Simulation summary

[DFT-r2SCAN] Sc2CdO4 [R3m, no. 160]: hole effective mass (harmonic mean over directions) = 1.658 m0
[rSCAN] Ti2GaN [R3m, no. 160]: mean atomic volume = 13 Å³/atom
[DFT-PBEsol] CuHf2P3 [P-4m2, no. 115]: density of states within about 0.2 eV of the Fermi energy = 0.342 states/eV per atom, modulus of rigidity (Hill average) = 55.04 GPa, E_VRH = 146.5 GPa, elastic stiffness constant C11 = 235.2 GPa, elastic stiffness constant C12 = 96.43 GPa, elastic stiffness constant C13 = 103.2 GPa
[DFT-r2SCAN] YScO2 [R-3m, no. 166], at 12 GPa (remark: without LO-TO splitting): ω_max(Γ) = 698 cm^-1
[optB86b-vdW] Sc2Zr2CoNiZn2 [I4mm, no. 107]: density of states within about 0.4 eV of the Fermi energy = 0.834 states/eV per atom
[DFT-PBEsol] MgCdZn2O4 [Amm2]: speed of sound (shear waves, polycrystal) = 2.307 km/s, Debye temperature Θ_D from the average sound velocity = 326.9 K
[rSCAN] Zn3Al [Pm-3m]: density of states within about 0.2 eV of the Fermi energy = 0.284 states/eV per atom, Fermi-surface average of v_F = 14.04 10⁵ m/s
[PET-OMat-S (machine-learned potential)] In3Al4P4Sb3 [R3m, no. 160]: mean atomic volume = 27 Å³/atom
[rev-vdW-DF2] Ge8SnSi [Cm, no. 8]: computed band gap = 0.0 eV
[DFT-PBEsol] CsNa2H3 [Immm, no. 71]: incompressibility = 17 GPa
[rigid-ion Morse (force field)] cuprite (cuprous oxide), +3% biaxial strain in the (111) plane, other dimensions held: E(ε) − E(0) = 15.66 meV per atom, average in-plane stress (σ_xx + σ_yy)/2 (tensile > 0) = 5.968 GPa
[SG4] Zn2Sn2As3Sb [C2, no. 5], -1.6% biaxial strain in the (001) plane: frequency of the lowest Γ-point optical mode (negative values denote imaginary frequencies) = 44.91 cm^-1
[DFT (LDA)] Lu2S2BrI [Pmm2, no. 25]: formation energy from the elements = -2.1 eV atom⁻¹
[DFT-r2SCAN] MgZnIn [F-43m, no. 216]: cell length a = 6.374 angstrom, crystallographic density D_x = 5.246 g/cm³, average nearest-neighbor distance = 2.760 angstrom, average distance from Zn to its 8 nearest neighbors = 2.760 angstrom
[rSCAN] PtAg5 [P4/mmm, no. 123]: computed band gap = 0.0 eV
[DFT-PBEsol] Ta5V [Cmmm], +0.75% biaxial strain in the (010) plane: density of states within about 0.2 eV of the Fermi energy = 1.452 states/eV per atom, E(ε) − E(0) = 1.608 meV per atom, average in-plane stress (σ_xx + σ_yy)/2 (tensile > 0) = 1.913 GPa
[DFT-PBEsol] BaZnF5 [C2/c, no. 15]: incompressibility = 49 GPa
[rVV10] Pb4F4I3Br [I4mm]: computed band gap = 1.8 eV
[SevenNet-0 (machine-learned potential)] NiYSe [Amm2]: mean atomic volume = 18 Å³/atom
[PET-MAD-S 1.6 (machine-learned potential)] Cd5Cu [P4/mmm, no. 123]: mean atomic volume = 19 Å³/atom
[DFT-PBEsol] Cd2BeZnS2Se2 [Pm]: mean high-frequency relative permittivity = 6.509, isotropically averaged refractive index n(λ → ∞) = 2.551
[DFT-PBEsol] φ-AgIn2 [I4/mcm], -3% biaxial strain in the (110) plane (remark: doubtful): E(ε) − E(0) = 6.516 meV per atom
[HSE06+D3] AsSeCl [P3m1, no. 156], +3% biaxial strain in the (0001) plane, other dimensions held (remark: without LO-TO splitting): ω_max(Γ) = 271 cm^-1
[HLE16] CsBiS2 [R3m]: hole effective mass (harmonic mean over directions) = 2.508 m0